First-principles data

compound & symmetry & method & result \\
\hline
Zr3Ti2Au3 & P63/mcm & r2SCAN meta-GGA & N(EF) including spin-orbit coupling 0.74 per eV per atom \\
CaLuAl3O7 & P21 & r2SCAN meta-GGA & hole band mass in a direction inclined at 2° to [100] 3.3 mₑ; mh* (∥ b) 25 mₑ \\
TlCoPaSe3 & Cmcm & r2SCAN+rVV10 & Fermi-level density of states 0.20 per eV per atom \\
ordered Ba0.5Sr0.5Al2 & F-43m & r2SCAN meta-GGA & ε2 at 0.5 eV excluding the intraband (Drude) term 63; ε2 at 0.75 eV excluding the intraband (Drude) term 55; ε2 at 1 eV excluding the intraband (Drude) term 30; ε2 at 1.25 eV excluding the intraband (Drude) term 28; ε2 at 1.5 eV excluding the intraband (Drude) term 28; ε2 at 2 eV excluding the intraband (Drude) term 17 \\